Simulation summary

substitutional OH on the Se site in a freestanding 2H-MoSe$_{2}$ monolayer
functional: r²SCAN+rVV10 + SOC
remark: such values missed their lab check
transition level above valence band (+1/0): 1.00 eV
transition level below conduction band (+1/0): 0.46 eV
transition level relative to the vacuum level (+1/0): -4.48 eV

gold atom replacing tellurium in a free-standing 2H-MoTe2 monolayer
functional: dielectric-dependent range-separated hybrid r²SCAN
remark: such values missed their lab check
transition level above valence band (+1/0): 0.67 eV
transition level below conduction band (+1/0): 1.23 eV
transition level relative to the vacuum level (+1/0): -4.73 eV
transition level above valence band (0/-1): 1.29 eV
transition level below conduction band (0/-1): 0.61 eV
transition level relative to the vacuum level (0/-1): -4.11 eV

zincite (zinc monoxide), zinc–oxygen divacancy (VZn–VO), energetically preferred configuration in each charge state
functional: HSE06
remark: not checked against measurements
transition level above valence band (+2/+1): 0.08 eV
pressure coefficient of the transition level's height above the valence band (+2/+1): -28 meV/GPa
pressure coefficient of the transition level's depth below the conduction band (+2/+1): 44 meV/GPa

Rh on W's site in free-standing monolayer 2H-WSe2
functional: r²SCAN+rVV10 + SOC
remark: such values missed their lab check
transition level above valence band (+2/+1): -0.67 eV
transition level below conduction band (+2/+1): 2.09 eV
transition level relative to the vacuum level (+2/+1): -5.76 eV
transition level above valence band (+1/0): 0.17 eV
transition level below conduction band (+1/0): 1.24 eV
transition level relative to the vacuum level (+1/0): -4.92 eV

4H-carborundum, N–F defect pair (NC–FC), energetically preferred configuration in each charge state
functional: HSE06
remark: the pair may not be bound; not checked against measurements
transition level above valence band (+2/0): 2.24 eV
pressure coefficient of the transition level's height above the valence band (+2/0): 12 meV/GPa
pressure coefficient of the transition level's depth below the conduction band (+2/0): -9 meV/GPa

isolated Bi adatom on an unsupported 1T-SnS$_{2}$ monolayer
functional: r²SCAN+rVV10
remark: depends on the cell's size; the carrier is lower when delocalised; such values missed their lab check
transition level above valence band (0/-1): 2.29 eV
transition level below conduction band (0/-1): -0.34 eV
transition level relative to the vacuum level (0/-1): -4.82 eV

monoclinic hafnium(IV) oxide in P2$_{1}$/c, F–C defect pair (FO–CO), energetically preferred configuration in each charge state
functional: HSE06
remark: its two charges lie on unlike sites or axes; not checked against measurements
transition level above valence band (+2/-1): 2.74 eV
pressure coefficient of the transition level's height above the valence band (+2/-1): 9 meV/GPa
pressure coefficient of the transition level's depth below the conduction band (+2/-1): -9 meV/GPa

zinc-blende GaP in F-43m, P on Ga's site, in its lowest form at each charge
functional: r²SCAN
remark: not checked against measurements
transition level above valence band (+2/+1): 0.76 eV
pressure coefficient of the transition level's height above the valence band (+2/+1): 13 meV/GPa
pressure coefficient of the transition level's depth below the conduction band (+2/+1): -32 meV/GPa

bixbyite diindium trioxide, K in an interstitial position ($\mathrm{K_{i}}$)
functional: DD-RSH-CAM + a hydrogenic model with r²SCAN's band mass
remark: a lower state may be missing; the host's gap may be too wide; this method missed its lab check
transition level above valence band (+1/0): 3.65 eV
transition level below conduction band (+1/0): 0.03 eV

CuAu-I GaAlAs$_{2}$, Al-site Au (AuAl), atomically ordered alloy
functional: DD-RSH-CAM
remark: spin-orbit coupling matters here, and is left out; less sure for a partly filled d or f shell
transition level above valence band (+1/0): 0.20 eV
transition level below conduction band (+1/0): 1.83 eV
transition level above valence band (0/-1): 0.61 eV
transition level below conduction band (0/-1): 1.42 eV
transition level above valence band (-1/-2): 1.03 eV
transition level below conduction band (-1/-2): 1.01 eV

α-Al2O3 in R-3c, Ca on Al's site, in its lowest form at each charge
functional: r²SCAN
remark: not checked against measurements
transition level above valence band (+1/0): 0.09 eV
pressure coefficient of the transition level's height above the valence band (+1/0): -4 meV/GPa
pressure coefficient of the transition level's depth below the conduction band (+1/0): 53 meV/GPa

substitutional N at the O site in a-InGaZnO with In:Ga:Zn = 4:1:1, O site with bonds of 1.98 Å to Ga, 2.05 Å to Zn, and 2.11 and 2.21 Å to In before substitution
functional: r²SCAN
remark: a learned potential made the glass; not checked against measurements, and a related check on crystals missed; one site in one model; may include the glass's own relaxation; includes a lasting rearrangement of the glass
transition level above valence band (+1/-1): 0.83 eV

h-BN in P63/mmc, Zr on B's site
functional: r²SCAN+rVV10 with HSE06 band edges
remark: less sure for a partly filled d or f shell; the host's gap may be too narrow; this method missed its lab check
transition level above valence band (+1/0): 3.67 eV
transition level below conduction band (+1/0): 1.85 eV
transition level above valence band (0/-1): 4.49 eV
transition level below conduction band (0/-1): 1.02 eV

N on O's site in amorphous In-Ga-Zn oxide (In:Ga:Zn = 2:1:1), at an O site originally bonded to In at 2.02 Å, In at 2.06 Å, In at 2.12 Å
functional: HSE06
remark: a learned potential made the glass; not checked against measurements, and a related check on crystals missed; one site in one model
transition level above valence band (+1/-1): 1.65 eV

α-SnO in P4/nmm, Sc on Sn's site
functional: r²SCAN+rVV10 with HSE06 band edges + a hydrogenic model with r²SCAN's band mass
remark: an unsure finite-size correction; less sure for a partly filled d or f shell; this method missed its lab check
transition level above valence band (+1/0): 0.26 eV
transition level below conduction band (+1/0): 0.01 eV

2H-MoS2 in P63/mmc, Fe on Mo's site
functional: DD-RSH-CAM
remark: less sure for a partly filled d or f shell; this method missed its lab check
transition level above valence band (0/-1): 0.48 eV
transition level below conduction band (0/-1): 0.98 eV
transition level above valence band (-1/-2): 1.03 eV
transition level below conduction band (-1/-2): 0.44 eV

a vacancy of Sn in free-standing monolayer SnS (puckered)
functional: dielectric-dependent range-separated hybrid r²SCAN
remark: an unsure charge correction; such values missed their lab check
transition level above valence band (+2/0): 0.53 eV
transition level below conduction band (+2/0): 2.56 eV
transition level relative to the vacuum level (+2/0): -5.15 eV

wurtzite AlN in P63mc, O on N's site next to Si on Al's site, in its lowest form at each charge
functional: DD-r²SCAN
remark: not checked against measurements
transition level above valence band (0/-1): 6.13 eV
pressure coefficient of the transition level's height above the valence band (0/-1): 5 meV/GPa
pressure coefficient of the transition level's depth below the conduction band (0/-1): 39 meV/GPa

Al7 Ga1 N8 in Cm, Ta in an interstitial position ($\mathrm{Ta_{i}}$), atomically ordered alloy
functional: r²SCAN with HSE06 band edges
remark: a lower state may be missing; not converged with the cell's size; spin-orbit coupling matters here, and is left out; less sure for a partly filled d or f shell; the host's gap may be too narrow
transition level above valence band (+1/0): 3.63 eV
transition level below conduction band (+1/0): 1.60 eV
transition level above valence band (0/-1): 3.97 eV
transition level below conduction band (0/-1): 1.26 eV

wurtzite gallium mononitride, Ga-site Ir (IrGa)
functional: r²SCAN with HSE06 band edges
remark: spin-orbit coupling matters here, and is left out; less sure for a partly filled d or f shell; the host's gap may be too narrow
transition level above valence band (+2/+1): 1.45 eV
transition level below conduction band (+2/+1): 1.77 eV
transition level above valence band (+1/0): 2.03 eV
transition level below conduction band (+1/0): 1.19 eV
transition level above valence band (0/-1): 2.64 eV
transition level below conduction band (0/-1): 0.57 eV

in-layer Se interstitial in free-standing GaSe monolayer
functional: r²SCAN+rVV10 + SOC
remark: such values missed their lab check
transition level above valence band (0/-1): 2.62 eV
transition level below conduction band (0/-1): -0.05 eV
transition level relative to the vacuum level (0/-1): -3.44 eV
transition level above valence band (-1/-2): 2.78 eV
transition level below conduction band (-1/-2): -0.21 eV
transition level relative to the vacuum level (-1/-2): -3.28 eV

t-zirconium(IV) oxide, Zr-site Ru (RuZr)
functional: HSE06
remark: less sure for a partly filled d or f shell; the host's gap may be too narrow
transition level above valence band (-1/-4): 4.22 eV
transition level below conduction band (-1/-4): 1.51 eV

beta-trisilicon tetranitride, silicon–nitrogen divacancy (VSi–VN), energetically preferred configuration in each charge state
functional: r²SCAN
remark: not checked against measurements
transition level above valence band (0/-1): 1.02 eV
pressure coefficient of the transition level's height above the valence band (0/-1): -81 meV/GPa
pressure coefficient of the transition level's depth below the conduction band (0/-1): 96 meV/GPa

elemental silicon-I, Ba at a substitutional site (BaSi)
functional: r²SCAN with HSE06 band edges
remark: not converged with the cell's size
transition level above valence band (+1/0): 0.55 eV
transition level below conduction band (+1/0): 0.60 eV
transition level above valence band (0/-1): 0.83 eV
transition level below conduction band (0/-1): 0.31 eV
measured: Si (Fd-3m): defect level below the conduction band = 0.32 eV (for Ba, donor), defect level above the valence band = 0.5 eV (for Ba, acceptor)